First-principles data

We ran r²SCAN+rVV10 on a free-standing (-101) film of 8 cation layers cut from monoclinic (P21/c) HfO2 (with 3 × (O replaced by NH) on each face per 35 Å² cell) (remark: not checked against measurements) and found that its average metal–NH bond length of surface μ_3-NH is 2.20 Å, its mean QTAIM charge of surface NH with 3 nearest-neighbour cations is -1.21 e, its average metal–NH2 bond length of surface μ_2-NH2 is 2.29 Å, its mean QTAIM charge of surface NH2 with 2 nearest-neighbour cations is -0.64 e, its ⟨M–O⟩ bond length of 3-coordinated surface O atoms is 2.08 Å and its ⟨q_Bader⟩ of surface O_3c is -1.31 e.
When a slab model of the tetragonal Hf0.5Zr0.5O2 (101) surface (P42/nmc, free-standing, 5 cation layers) (indices based on a 3.6 × 3.6 × 5.2 Å unit cell, alternating Hf/Zr layers, 4 NH substituted for O per 45 Å² on each side) is calculated with r²SCAN+rVV10 (remark: not checked against measurements; sensitive to the arrangement of H), the mean length of the bonds from μ_3-NH to cations on the higher-vacuum-level face is 2.30 Å, the average Bader charge q(NH) at sites with 3 nearest-neighbour cations on the face of higher vacuum level is -1.25 e, the avg. O bond length (O CN = 4, higher-E_vac side) is 2.20 Å and the average partial charge (Bader) of O with cation coordination number 4 at the higher-vacuum-level termination is -1.35 e.
We ran r²SCAN+rVV10 on a freestanding (011)-oriented ZrO2 thin film 8 cation layers thick, cut from the ferroelectric orthorhombic Pca2_1 phase (38 Å² surface cell with NH occupying 1 of the O sites on each side, polar along [001], faces identified by polarization as cut) (remark: not checked against measurements; the film left that phase as it relaxed, and what it became depends on the search) and found that its average bond length of NH coordinated to 3 cations on the positively polarized surface is 2.27 Å, its avg. Bader partial charge of NH (bound to 3 cations, positive polar surface) is -1.20 e, its mean M–(μ_3-O) bond distance on the face with positive bound charge is 2.15 Å and its mean QTAIM charge of O with 3 nearest-neighbour cations at the polarisation's positive face is -1.32 e.
When a free-standing fluorite-type CeO2 (Fm-3m) nanosheet with (110) faces and 8 cation layers (with 2 NH in place of 2 O per face in a 42 Å² surface unit cell) is calculated with r²SCAN+rVV10 (remark: not checked against measurements), the average metal–NH bond length of surface μ_3-NH is 2.43 Å, the mean QTAIM charge of surface NH with 3 nearest-neighbour cations is -1.02 e, the ⟨M–O⟩ bond length of 3-coordinated surface O atoms is 2.29 Å and the ⟨q_Bader⟩ of surface O_3c is -1.18 e.
We ran r²SCAN+rVV10 on an unsupported w-ZnO(10-10) film (P6_3mc, 6 cation layers) (2×1 supercell, 2 × (NH substituted for O) per 34 Å² cell on each surface) (remark: not checked against measurements) and found that its average metal–NH bond length of surface μ_3-NH is 1.93 Å, its mean QTAIM charge of surface NH with 3 nearest-neighbour cations is -1.04 e, its ⟨M–O⟩ bond length of 4-coordinated surface O atoms is 1.95 Å and its ⟨q_Bader⟩ of surface O_4c is -1.26 e.